{"formula": "germanium-I", "case": "Te_Ge center, neutral", "xc": "HSE", "remark": "from a small supercell, whose images affect the defect strongly", "interatomic separation r(Te-Ge) for the 4 Ge atoms closest to Te [angstrom]": 2.71}